DFT results

| Compound | Symmetry | Case | Method | Remark | Q (V_Rh mechanism, equilibrium, Rh-rich, from the most stable site) [eV] | Equilibrium activation energy Q for diffusion via Rh vacancies in the Al-rich limit, measured from its lowest-energy site [eV] |
|---|---|---|---|---|---|---|
| AlRh | Pm3̄m | solute Au atoms, rich limits set by the pure elements or spontaneous vacancies, ignoring other compounds | PBEsol on r2SCAN geometries | the same calculation in r2SCAN missed its lab check; this route is in doubt | 7.23 | 3.20 |